Simulation summary

PBEsol ΔSCF on r²SCAN+rVV10 geometries predicts that a surface Si atom (bonded to F and 2 Si, and to O of the adsorbate; 1.4 Å below the adsorbate-free surface's top heavy atom) beside reacted HCOOH (inserted into a surface Si-Si bond) on 2×1-reconstructed Si(100) slab with both atoms of every dimer singly F-terminated (coverage 0.85 per nm²) (remark: other products may be lower) has a binding energy E<sub>b</sub> of the silicon 2p3/2 level with respect to the vacuum level of the surface without adsorbates (calibrated to one measured line) of 107.32 eV and a Si 2p3/2 binding energy shift relative to the substrate peak of 1.68 eV. ωB97M-V//r²SCAN+rVV10 gives SiH<sub>2</sub>Cl<sub>2</sub> adsorbed on OH-terminated amorphous Ta<sub>2</sub>O<sub>5</sub> (4.7 OH nm⁻²) (coverage 0.79 per nm², reacted: split into SiH2Cl (on O) and Cl (on Ta), 1 Si-Cl bond opened) (remark: not checked against measurements; one small patch, and a learned potential made the glass; the surface is metastable, as it has a lower form; other products may be lower) a reactive adsorption energy relative to the gas-phase molecule (negative = exothermic) of -1.85 eV. hybrid DFT (HSE06) gives the SiO<sub>2</sub>/4H-SiC(11-20) interface with one nearby Si atom replaced by C (2.1 Å into the amorphous SiO2 from interface 2, at a site bonded to 4 O) (remark: one site in one model) a net spin magnetic moment in charge state 0 of 0.00 μB, a length of the shortest bond formed by the C atom, with O, charge state 0 of 1.368 Å and an intrinsic atomic orbital charge, C atom, q = 0 of 0.80 e. binary-encounter-Bethe (BEB) theory on G0W0 levels//ωB97X-D3(BJ) predicts that gaseous SnMe2Br (name: bromodimethyltin) (remark: this method missed its lab check) has a total electron-impact ionization cross section at the peak of 15.5 Å².